Computed values

| compound | case | functional | remark | isotropic ²⁷Al hyperfine coupling a [MHz] | axial ²⁷Al hyperfine coupling b (A∥ = a + 2b) [MHz] |
|---|---|---|---|---|---|
| theta-Al$_2$O$_3$ | aluminum vacancy defect (VAl), charge +2, spin 3/2, on the Al site with 4 O at a mean 1.77 Å, about C1 symmetry, nucleus: Al with 6 O at 1.85 to 2.00 Å, 1.9 Å from the atom with the most spin, mean of 2 alike | PBEsol on HSE06 geometries | a lower, rearranged state exists; the state is in doubt; the ground state is unsure; the isotropic part lacks core polarization | -7.93 | 0.35 |
| wurtzite AlN | aluminum antisite on the nitrogen site (AlN), charge 0, spin 1, about C3v symmetry, nucleus: Al with 3 N at 1.90 Å and 1 Al at 2.29 Å, 2.29 Å from the atom with the most spin | HSE06 hybrid DFT | the isotropic part lacks core polarization | -19.3 | -0.95 |